Ti(N(CH3)2)Cl adsorbed on N/Ti-terminated TiN(100); rev-vdW-DF2; Ti-Cl bond length of the adsorbed species: 2.32 Å